Within DFT (r2SCAN), Eu2HBr4 [R-3m] is found to have an average volume per atom of 29 Å³ per atom.
GaVO3 [R3c] was studied in r²SCAN+U, where its E_form equals -2.3 eV atom⁻¹.
Within DFT (r2SCAN), KAu2Sn2 [I4/mmm] is found to have a crystal density of 8.34 g/cm^3, an energy above the lowest-energy combination of other phases of 28 meV/atom, a cohesive energy per atom of 3.12 eV atom⁻¹ and a total DOS at the Fermi energy of 0.47 per eV per atom.
Tl3SbS3 [R3m] was studied in r²SCANh, where its net magnetic moment μ equals 0.0 Bohr magnetons per atom.